Calculated properties

diamond cubic Si (Fd-3m), Pt on Si's site next to interstitial Li, charge -1, spin 1, about Cs symmetry, nucleus: Si with 4 Si at 2.35 to 2.36 Å, 3.82 Å from the atom with the most spin, mean of 2 alike by DD-PBE0 on HSE06 geometries (remark: the ground state is unsure; sensitive to the k-mesh; rough, as it's sensitive to the k-mesh; the isotropic part lacks core polarization) -> isotropic ²⁹Si hyperfine coupling a -14.1 MHz, axial ²⁹Si hyperfine coupling b (A∥ = a + 2b) -1.50 MHz
beta-SiC, vacancy–phosphorus defect pair (Vac_C–P_Si), 3C polytype, charge +2, spin 1/2, about C3v symmetry, nucleus: Si with 4 C at 1.88 to 1.89 Å, 4.43 Å from the atom with the most spin, mean of 3 alike by HSE (remark: the isotropic part lacks core polarization) -> isotropic ²⁹Si hyperfine coupling a -5.52 MHz, axial ²⁹Si hyperfine coupling b (A∥ = a + 2b) -0.45 MHz
beta-Si3N4, titanium–silicon defect pair (Ti_Si–Si_N), charge +3, spin 1, on the N site with 3 Si at a mean 1.74 Å, about Cs symmetry, nucleus: Si with 4 N at 1.70 to 1.79 Å, 3.13 Å from the atom with the most spin, mean of 2 alike by r2SCAN on HSE06 geometries (remark: the isotropic part lacks core polarization) -> isotropic ²⁹Si hyperfine coupling a -2.36 MHz, axial ²⁹Si hyperfine coupling b (A∥ = a + 2b) -0.44 MHz
hafnon (HfSiO4), lanthanum-for-hafnium substitution, charge 0, spin 1/2, about C1 symmetry, nucleus: Si with 4 O at 1.61 to 1.66 Å, 2.85 Å from the atom with the most spin by HSE (remark: the defect's images may have set the spin's place; the isotropic part lacks core polarization) -> isotropic ²⁹Si hyperfine coupling a 12.6 MHz, axial ²⁹Si hyperfine coupling b (A∥ = a + 2b) -0.55 MHz
zinc-blende SiGe, cobalt-for-silicon substitution, an ordered alloy, charge -2, spin 3/2, about Td symmetry, nucleus: Si with 4 Ge at 2.39 to 2.40 Å, 7.86 Å from the atom with the most spin, mean of 12 alike by r2SCAN on HSE06 geometries (remark: the isotropic part lacks core polarization) -> isotropic ²⁹Si hyperfine coupling a -2.39 MHz, axial ²⁹Si hyperfine coupling b (A∥ = a + 2b) -0.33 MHz
HfZrO4 (Pc, #7), silicon–silicon defect pair (Si_Hf–Si_Hf), polar orthorhombic phase, Hf and Zr in alternate (001) planes, charge -1, spin 1/2, about C1 symmetry, nucleus: Si with 5 O at 1.71 to 1.83 Å, part of the defect, 6.45 Å from the atom with the most spin by r2SCAN on HSE06 geometries (remark: this charge is never the stable one; the isotropic part lacks core polarization) -> isotropic ²⁹Si hyperfine coupling a 0.06 MHz, axial ²⁹Si hyperfine coupling b (A∥ = a + 2b) -0.11 MHz
Si2N2O (Cmc21), Ni on Si's site, charge -1, spin 3/2, about C1 symmetry, nucleus: Si with 1 O at 1.59 Å and 3 N at 1.73 to 1.74 Å, 3.15 Å from the atom with the most spin by DD-PBE0 on HSE06 geometries (remark: the isotropic part lacks core polarization) -> isotropic ²⁹Si hyperfine coupling a -4.47 MHz, axial ²⁹Si hyperfine coupling b (A∥ = a + 2b) -0.99 MHz